With GW (G₀W₀@r²SCAN), we obtain for Ca₂BiF (P2₁/c, monoclinic) a theoretical smallest direct gap of 1.844 eV. Calculations on a silver-on-copper substitution in stannite Cu₂HgSiTe₄ (1/8 substitution) with HSE06 yield a theoretical widest gap near the Fermi level of 0.785 eV and a theoretical gap between filled and empty levels of 0.785 eV.